Computed values

* Ag (space group Fm-3m), (111) surface, 7.2 Å film: EAM (force field) E_surf 0.62 J m⁻² [measured: Ag (Fm-3m): mean surface energy = 1.14 J/m² (crystal-vapour)]
* MoTe₂ (molybdenum ditelluride), two-dimensional (2D) nanosheet: PBEsol ionization energy 4.93 eV